Q: What does r2SCAN meta-GGA give for W2MoS2Se4 (P3m1) (remark: doubtful: it includes the strain energy of another functional's geometry)?
A: The enthalpy of formation is -0.74 eV per atom.